## Ra3In2O5Br2 in I4/mmm
r2SCAN results
energy of formation: -2.33 eV/atom